| Crystal | Case | Theory | Remark | Stable charge state at the VBM of amorphous La₂O₃ [e] | q(EF = E_CBM), a-La₂O₃ [e] |
|---|---|---|---|---|---|
| V_O with added F near the a-La₂O₃/a-SiO₂ interface | z = 6.1 Å into amorphous La₂O₃, with z = 0 at interface 1 | HISS | one site in one model; shallow levels aren't counted; includes a wider rearrangement of the stack | 3 | 1 |